1. Ge4Te3S(010) slab in P2/c, Te-terminated, with Te and 2 Ge beneath: r²SCAN+rVV10 perpendicular relaxation of the outermost tellurium atoms away from the slab's central plane 0.07 Å